DFT results

Formula	System	Functional	Remark	Result
amorphous Al$_2$O$_3$ with 7.2 OH/nm²	bis(ethylcyclopentadienyl)ruthenium adsorbed on a full inhibitor layer of acetic acid (bound by AcOH + OH* → C2H3O2* + H2O; 5.4 per nm²), less one molecule per cell,, simulation cell cross-section 1.11 nm²	transition-state theory on ωB97M-V//r2SCAN+rVV10	not checked against measurements; one patch of a glass that a learned potential made; the reference layer relaxed to a lower form; the slab has a lower form; with estimated vibrations	Arrhenius parameter E$_a$ of molecular desorption at 250 °C 0.86 eV; log10(k$_{des}$/s⁻¹) for molecular desorption at 150 °C 8.0; log10(k$_{des}$/s⁻¹) for molecular desorption at 250 °C 9.9; log10(k$_{des}$/s⁻¹) for molecular desorption at 350 °C 11.3
amorphous Si3N4 with 4.3 NH2 and 4.3 NH per nm²	tricarbonyl(trimethylenemethane)ruthenium adsorbed on a full inhibitor layer of butanoic acid (bound by nPrCOOH + NH2* → C4H7O2* + NH3; 4.3 per nm²), less one molecule per cell,, 1.16 nm² cell	transition-state theory on r2SCAN+rVV10	not checked against measurements; one patch of a glass that a learned potential made; the slab has a lower form; with estimated vibrations	Arrhenius parameter E$_a$ of molecular desorption at 250 °C 0.49 eV; log10 of the pre-exponential factor for molecular desorption in s⁻¹ at 250 °C 17.6; log10(k$_{des}$/s⁻¹) for molecular desorption at 150 °C 11.7; log10(k$_{des}$/s⁻¹) for molecular desorption at 250 °C 12.8
amorphous SiO$_2$ with 4.1 OH/nm²	Hf(NO3)4 adsorbed, simulation cell cross-section 1.45 nm²	transition-state theory on r2SCAN+rVV10	not checked against measurements; one patch of a glass that a learned potential made; the slab has a lower form	Arrhenius parameter E$_a$ of molecular desorption at 250 °C 1.48 eV; log10 of the pre-exponential factor for molecular desorption in s⁻¹ at 250 °C 20.7; log10(k$_{des}$/s⁻¹) for molecular desorption at 150 °C 3.1; log10(k$_{des}$/s⁻¹) for molecular desorption at 250 °C 6.4; log10(k$_{des}$/s⁻¹) for molecular desorption at 350 °C 8.7; log10(k$_{des}$/s⁻¹) for molecular desorption at 450 °C 10.3
bare Ru(0001)	bis(ethylcyclopentadienyl)ruthenium adsorbed on a full inhibitor layer of aniline (bound by aniline → C6H6N* + ½ H2; 1.9 per nm²), less one molecule per cell,, 1.57 nm² cell	transition-state theory on rev-vdW-DF2//r2SCAN+rVV10	not checked against measurements; with estimated vibrations	Arrhenius parameter E$_a$ of molecular desorption at 250 °C 1.88 eV; log10(k$_{des}$/s⁻¹) for molecular desorption at 150 °C -3.9; log10(k$_{des}$/s⁻¹) for molecular desorption at 250 °C 0.4; log10(k$_{des}$/s⁻¹) for molecular desorption at 350 °C 3.3
hydroxylated ($\bar{1}$11) surface of monoclinic HfO$_2$ with terminal and bridging OH coverages of 2.3 and 2.3 nm⁻², respectively	MoO2Cl2 adsorbed, simulation cell cross-section 1.31 nm²	transition-state theory on optB88-vdW//r2SCAN+rVV10	not checked against measurements	Arrhenius parameter E$_a$ of molecular desorption at 250 °C 1.95 eV; log10(k$_{des}$/s⁻¹) for molecular desorption at 150 °C -4.8; log10(k$_{des}$/s⁻¹) for molecular desorption at 250 °C -0.3; log10(k$_{des}$/s⁻¹) for molecular desorption at 350 °C 2.7; log10(k$_{des}$/s⁻¹) for molecular desorption at 450 °C 4.8
bare W(110)	phenol adsorbed, 1.13 nm² cell	transition-state theory on rev-vdW-DF2//r2SCAN+rVV10	this method missed its lab check on desorption	Arrhenius parameter E$_a$ of molecular desorption at 250 °C 2.71 eV; log10(k$_{des}$/s⁻¹) for molecular desorption at 150 °C -13.3; log10(k$_{des}$/s⁻¹) for molecular desorption at 250 °C -7.1; log10(k$_{des}$/s⁻¹) for molecular desorption at 350 °C -3.0; log10(k$_{des}$/s⁻¹) for molecular desorption at 450 °C 0.0